r2SCAN meta-GGA gives an O atom (bonded to 4 Zn; 2.97 Å from the defect) at an O vacancy with one H 2.8 Å away (charge -1; as H on metal; the missing O was bonded to 3 Ga; the metals nearest to the vacant site are Ga at 1.5 Å, Ga at 1.6 Å, Ga at 2.5 Å, Zn at 3.3 Å and Zn at 3.7 Å) in amorphous Ga-Zn-O with Ga:Zn = 1:2 (remark: not checked against measurements; a learned potential made the glass; metals trap two of the electrons, and in HSE06 such forms are almost never as stable as charge +1; without the cell's charged background, about 0.2 eV higher per unit of positive charge; with the core hole its sign may differ) an O 1s BE shift (initial state only) vs. mean O BE of the defect-free film of -0.36 eV and a change in the atom's initial-state O 1s binding energy on introducing the defect of -0.61 eV.
r2SCAN meta-GGA gives an O atom (bonded to 1 Ga and 2 Zn; 3.33 Å from the defect) at an O vacancy (charge 0; the missing O was bonded to 3 Ga; nearest metals Ga at 1.5 Å, Ga at 1.9 Å, Ga at 2.1 Å, Zn at 3.2 Å and Zn at 3.6 Å) in amorphous Ga-Zn-O with Ga:Zn = 1:1 (remark: not checked against measurements; a learned potential made the glass; includes a lasting rearrangement of the glass; with the core hole its sign may differ) an O 1s BE shift (initial state only) vs. mean O BE of the defect-free film of -0.45 eV and a change in the atom's initial-state O 1s binding energy on introducing the defect of -0.07 eV.
r2SCAN meta-GGA predicts that an O atom (bonded to 2 In and 1 Ga; 2.54 Å from the defect) at an O vacancy (charge +2; the missing O was bonded to 1 In and 2 Ga; nearest metals In at 2.4 Å, Ga at 2.5 Å, Ga at 2.6 Å, Ga at 2.8 Å and Ga at 3.2 Å) in amorphous In-Ga-O with In:Ga = 1:2 (remark: not checked against measurements; a learned potential made the glass; includes a lasting rearrangement of the glass; without the cell's charged background, about 0.2 eV higher per unit of positive charge; with the core hole its sign may differ) has an O 1s BE shift (initial state only) vs. mean O BE of the defect-free film of -0.29 eV and a change in the atom's initial-state O 1s binding energy on introducing the defect of 0.39 eV.
r2SCAN meta-GGA predicts that an O atom (bonded to 1 Ga and 3 Zn; 3.98 Å from the defect) at an O vacancy holding one H (charge +1; as H on metal; the missing O was bonded to 1 In, 1 Ga and 1 Zn; nearest metals Zn at 1.9 Å, In at 2.2 Å, In at 3.0 Å, Zn at 3.1 Å and Zn at 3.1 Å) in non-crystalline In–Ga–Zn oxide with [In]:[Ga]:[Zn] = 2:1:3 (remark: not checked against measurements; a learned potential made the glass; includes a lasting rearrangement of the glass; without the cell's charged background, about 0.2 eV higher per unit of positive charge; with the core hole its sign may differ) has an O 1s BE shift (initial state only) vs. mean O BE of the defect-free film of -0.50 eV and a change in the atom's initial-state O 1s binding energy on introducing the defect of -0.19 eV.